ωB97M-V//ωB97X-D3(BJ) predicts that the gas-phase dissociation HNiPr2⁺ → NHiPr + iPr⁺ (parent molecule: diisopropylamine) (remark: not checked against measurements) has a dissociation energy at 0 K of 2.91 eV.